Compound & Space group & Case & Method & Remark & top zone-centre optical mode [cm⁻¹] \\
\hline
rock salt lanthanum monosulphide & Fm$\bar{3}$m & biaxially strained by -0.8% in the (001) plane & DFT (PBEsol) & without LO-TO splitting & 279 \\